Compound & Space group & Method & Result \\
\hline
Sr2CeMgS5 & Cmc21 & r2SCAN meta-GGA & nearest neighbours (Mg–S) 2.38 Å; nearest neighbours (Ce–S) 2.70 Å; nearest neighbours (Sr–S) 2.96 Å \\
Na₂Y₂UTe₆ & C2/m & r2SCAN+rVV10 & nearest neighbours (U–Te) 3.07 Å; nearest neighbours (Y–Te) 3.08 Å; nearest neighbours (Na–Te) 3.20 Å \\